DFT results

With DFT (r2SCAN), we obtain for Cl on O's site next to a vacancy of O in rutile GeO2 (P42/mnm) (in the lowest form on its migration path) (remark: the pair may not be bound; a rival form or path lies close; not checked against measurements) a relaxation volume for q = +3, EF at the VBM of 16.2 Å3 and a ΔV_rel (q = +3, EF = EC) of 40.9 Å3.

With DFT (r2SCAN), we obtain for an added Ir atom in CoSi2 (Fm-3m, #225) (on a Co site, having kicked out the Co atom) a point-defect relaxation volume from a 192-site supercell calculation of 11.1 Å3, a nearest defect atom–Si distance of 2.42 Å and a Bader net charge of the iridium atom forming the defect of -2.61 e.

With hybrid DFT (HSE06), we obtain for a defect pair of a gallium-for-hafnium substitution and a nitrogen-for-oxygen substitution in ZrHfO4 (Pc, #7) (ordered alloy, lowest-energy configuration for each charge state) (remark: not checked against measurements) a relaxation volume for q = +2, EF at the VBM of 3.5 Å3, a ΔV_rel (q = +2, EF = EC) of 7.0 Å3, a strain derivative of the defect formation energy, dE_f/dε, for biaxial tension in the (001) plane, q = +2, EF at the VBM of -21 meV/% and a rate of change of formation energy with axial tensile strain, stress applied along [100] only, charge +2, electron chemical potential at the valence band maximum of -69 meV/%.

Calculations on a defect pair of a beryllium-for-aluminum substitution and a calcium-for-aluminum substitution in AlN (minimum-energy configuration at every charge state) with hybrid DFT (HSE06) (remark: not checked against measurements) yield a relaxation volume ΔV_rel of the 0 charge state of 6.2 Å3, a dE_f/dε for biaxial strain in the (001) plane, tension positive, q = 0 of -101 meV/%, a dE_f/dε for uniaxial stress ∥ [100] (ε > 0 in tension, q = 0, min. over orientations) of -106 meV/% and a strain derivative of the defect formation energy for uniaxial stress along [100] (tensile strain positive), charge state 0, maximum over defect orientations of 59 meV/%.

Calculations on a defect pair of a chlorine-for-oxygen substitution and a lanthanum-for-zirconium substitution in baddeleyite (ZrO2) (minimum-energy configuration at every charge state) with hybrid DFT (HSE06) (remark: not checked against measurements) yield a relaxation volume for q = -1, EF at the VBM of 17.9 Å3 and a ΔV_rel (q = -1, EF = EC) of 18.5 Å3.

Calculations on a defect pair of a copper-for-gallium substitution and a selenium-for-arsenic substitution in GaAs (minimum-energy configuration at every charge state) with hybrid DFT (HSE06) yield a relaxation volume for q = -1, EF at the VBM of -3.0 Å3, a ΔV_rel (q = -1, EF = EC) of -21.7 Å3, a strain derivative of the defect formation energy, dE_f/dε, for biaxial tension in the (001) plane, q = -1, EF at the VBM of 15 meV/%, a strain sensitivity of the defect formation energy under [110] uniaxial tensile stress, signed minimum over orientations (q = -1, Fermi level at VBM) of 5 meV/% and a max. dE_f/dε over orientations (uniaxial stress ∥ [110], tensile ε > 0, q = -1, EF = E_VBM) of 10 meV/%.

Calculations on a palladium interstitial defect in rutile SnO2 (minimum-energy geometry along the jump path) with DFT (PBEsol) (remark: not checked against measurements) yield a relaxation volume for q = +2, EF at the VBM of 13.1 Å3 and a ΔV_rel (q = +2, EF = EC) of 30.2 Å3.

Calculations on a defect pair of a silicon-for-indium substitution and a zinc-for-indium substitution in cubic In2O3 (minimum-energy configuration at every charge state) with hybrid DFT (HSE06) (remark: not checked against measurements) yield a relaxation volume ΔV_rel of the 0 charge state of -11.2 Å3, a min. slope of formation energy vs. (001) biaxial tensile strain across orientational variants of the defect, charge 0 of 45 meV/%, a maximum dE_f/dε over defect orientations for biaxial tensile strain in the (001) plane, charge state 0 of 179 meV/%, a dE_f/dε for uniaxial stress ∥ [110] (ε > 0 in tension, q = 0, min. over orientations) of -1 meV/% and a strain derivative of the defect formation energy for uniaxial stress along [110] (tensile strain positive), charge state 0, maximum over defect orientations of 72 meV/%.

With hybrid DFT (HSE06), we obtain for a defect pair of a boron-for-carbon substitution and a scandium-for-silicon substitution in 4H-SiC (minimum-energy configuration at every charge state) (remark: not checked against measurements) a relaxation volume for q = -1, EF at the VBM of 13.5 Å3, a ΔV_rel (q = -1, EF = EC) of 13.1 Å3, a strain derivative of the defect formation energy, dE_f/dε, for biaxial tension in the (001) plane, q = -1, EF at the VBM of -332 meV/%, a strain sensitivity of the defect formation energy under [100] uniaxial tensile stress, signed minimum over orientations (q = -1, Fermi level at VBM) of -182 meV/% and a max. dE_f/dε over orientations (uniaxial stress ∥ [100], tensile ε > 0, q = -1, EF = E_VBM) of -106 meV/%.

With DD-r2SCAN, we obtain for a defect pair of a fluorine-for-oxygen substitution and a lutetium-for-hafnium substitution in m-HfO2 (minimum-energy configuration at every charge state) (remark: not checked against measurements) a relaxation volume for q = -1, EF at the VBM of 8.6 Å3 and a ΔV_rel (q = -1, EF = EC) of 7.4 Å3.

With DFT (r2SCAN), we obtain for a lanthanum-for-aluminum substitution in alpha-Al2O3 (R-3c, #167) (minimum-energy configuration at every charge state) (remark: not checked against measurements) a relaxation volume ΔV_rel of the 0 charge state of 18.3 Å3, a dE_f/dε for biaxial strain in the (001) plane, tension positive, q = 0 of -617 meV/% and a slope of defect formation energy vs. axial tensile strain, uniaxial stress in the [100] direction, q = 0 of -218 meV/%.

With DD-r2SCAN, we obtain for a defect pair of a calcium-for-gallium substitution and a fluorine-for-nitrogen substitution in GaN (minimum-energy configuration at every charge state) (remark: not checked against measurements) a relaxation volume for q = -1, EF at the VBM of 14.0 Å3, a ΔV_rel (q = -1, EF = EC) of 8.0 Å3, a strain derivative of the defect formation energy, dE_f/dε, for biaxial tension in the (001) plane, q = -1, EF at the VBM of -167 meV/%, a strain sensitivity of the defect formation energy under [100] uniaxial tensile stress, signed minimum over orientations (q = -1, Fermi level at VBM) of -92 meV/% and a max. dE_f/dε over orientations (uniaxial stress ∥ [100], tensile ε > 0, q = -1, EF = E_VBM) of -19 meV/%.

With DD-r2SCAN, we obtain for F on O's site next to Sn on Zn's site in wurtzite ZnO (P63mc) (in its lowest form at each charge) (remark: the pair may not be bound; not checked against measurements) a relaxation volume for q = +3, EF at the VBM of 22.6 Å3, a ΔV_rel (q = +3, EF = EC) of 30.0 Å3, a strain derivative of the defect formation energy, dE_f/dε, for biaxial tension in the (001) plane, q = +3, EF at the VBM of -321 meV/% and a rate of change of formation energy with axial tensile strain, stress applied along [100] only, charge +3, electron chemical potential at the valence band maximum of -88 meV/%.

With DFT (PBEsol), we obtain for interstitial Ti in cubic Sc2O3 (Ia-3) (in the lowest form on its migration path) (remark: not checked against measurements) a relaxation volume for q = +2, EF at the VBM of 11.0 Å3 and a ΔV_rel (q = +2, EF = EC) of 13.0 Å3.

Calculations on Cl migration by the interstitial mechanism in TiAlN2 (I41/amd) (at rest Cl takes a site of N and pushes that atom out, at the highest saddle for diffusion in three dimensions, Cl next to 2 Al and 2 Ti and 4 N, host N displaced off the lattice sites) with DFT (r2SCAN) (remark: rough, from a coarse k-mesh) yield a relaxation volume of 28.5 Å3.

With DD-r2SCAN, we obtain for B on C's site next to Ge on C's site in C (Fd-3m) (in its lowest form at each charge) a relaxation volume for q = +1, EF at the VBM of 11.9 Å3, a ΔV_rel (q = +1, EF = EC) of 12.7 Å3, a strain derivative of the defect formation energy, dE_f/dε, for biaxial tension in the (001) plane, q = +1, EF at the VBM of -620 meV/%, a strain sensitivity of the defect formation energy under [110] uniaxial tensile stress, signed minimum over orientations (q = +1, Fermi level at VBM) of -373 meV/% and a max. dE_f/dε over orientations (uniaxial stress ∥ [110], tensile ε > 0, q = +1, EF = E_VBM) of -241 meV/%.

With DD-r2SCAN, we obtain for a defect pair of an indium-for-gallium substitution and the oxygen vacancy in monoclinic Ga2O3 (minimum-energy configuration at every charge state) (remark: not checked against measurements) a relaxation volume ΔV_rel of the 0 charge state of 3.2 Å3, a dE_f/dε for biaxial strain in the (001) plane, tension positive, q = 0 of -6 meV/% and a slope of defect formation energy vs. axial tensile strain, uniaxial stress in the [100] direction, q = 0 of -43 meV/%.

With hybrid DFT (HSE06), we obtain for a defect pair of a beryllium-for-aluminum substitution and a beryllium-for-aluminum substitution in AlAs (minimum-energy configuration at every charge state) (remark: the pair may not be bound; not checked against measurements) a relaxation volume for q = -2, EF at the VBM of -21.2 Å3, a ΔV_rel (q = -2, EF = EC) of -14.3 Å3, a strain derivative of the defect formation energy, dE_f/dε, for biaxial tension in the (001) plane, q = -2, EF at the VBM of 105 meV/% and a rate of change of formation energy with axial tensile strain, stress applied along [110] only, charge -2, electron chemical potential at the valence band maximum of 51 meV/%.

With HSEsol, we obtain for Ca on Y's site next to interstitial H in cubic Y2O3 (Ia-3) (in its lowest form at each charge) (remark: not checked against measurements) a relaxation volume for q = +1, EF at the VBM of 5.5 Å3 and a ΔV_rel (q = +1, EF = EC) of 9.8 Å3.

With DD-r2SCAN, we obtain for a vanadium-for-aluminum substitution in rhombohedral perovskite AlLaO3 (minimum-energy configuration at every charge state) (remark: rough, as the host's stress is far from linear; not checked against measurements) a relaxation volume for q = +1, EF at the VBM of 3.4 Å3 and a ΔV_rel (q = +1, EF = EC) of 2.1 Å3.

Calculations on the arsenic–vacancy pair in Ge (minimum-energy configuration at every charge state) with hybrid DFT (HSE06) (remark: the spin is unsure) yield a relaxation volume for q = -1, EF at the VBM of -16.5 Å3, a ΔV_rel (q = -1, EF = EC) of -24.6 Å3, a strain derivative of the defect formation energy, dE_f/dε, for biaxial tension in the (001) plane, q = -1, EF at the VBM of 97 meV/%, a strain sensitivity of the defect formation energy under [110] uniaxial tensile stress, signed minimum over orientations (q = -1, Fermi level at VBM) of 15 meV/% and a max. dE_f/dε over orientations (uniaxial stress ∥ [110], tensile ε > 0, q = -1, EF = E_VBM) of 80 meV/%.

With DD-r2SCAN, we obtain for a defect pair of selenium at a substitutional site and tin at a substitutional site in Si (minimum-energy configuration at every charge state) a relaxation volume ΔV_rel of the 0 charge state of 14.9 Å3, a dE_f/dε for biaxial strain in the (001) plane, tension positive, q = 0 of -116 meV/%, a dE_f/dε for uniaxial stress ∥ [110] (ε > 0 in tension, q = 0, min. over orientations) of -72 meV/% and a strain derivative of the defect formation energy for uniaxial stress along [110] (tensile strain positive), charge state 0, maximum over defect orientations of -37 meV/%.

Calculations on a defect pair of a beryllium-for-gallium substitution and a silicon-for-indium substitution in CuAu-I ordered GaInAs2 (ordered alloy, lowest-energy configuration for each charge state) with DD-r2SCAN (remark: not checked against measurements) yield a relaxation volume ΔV_rel of the 0 charge state of -27.7 Å3, a dE_f/dε for biaxial strain in the (001) plane, tension positive, q = 0 of 99 meV/%, a min ∂E_form/∂ε for uniaxial stress along tetragonal [100], tension positive, minimum taken over orientations, charge state q = 0 of 48 meV/% and a max ∂E_form/∂ε for uniaxial stress along tetragonal [100], tension positive, maximum taken over orientations, charge state q = 0 of 50 meV/%.

With hybrid DFT (HSE06), we obtain for S on Zn's site in zinc-blende ZnS (F-43m) (in its lowest form at each charge) (remark: not checked against measurements) a relaxation volume for q = -1, EF at the VBM of 11.5 Å3, a ΔV_rel (q = -1, EF = EC) of 1.4 Å3, a min. slope of formation energy vs. (001) biaxial tensile strain across orientational variants of the defect, q = -1, EF = VBM of -55 meV/%, an upper bound over defect orientations of the formation energy change per unit tensile biaxial strain in the (001) plane, charge -1, Fermi level at VBM of -39 meV/%, a strain sensitivity of the defect formation energy under [110] uniaxial tensile stress, signed minimum over orientations (q = -1, Fermi level at VBM) of -49 meV/% and a max. dE_f/dε over orientations (uniaxial stress ∥ [110], tensile ε > 0, q = -1, EF = E_VBM) of -8 meV/%.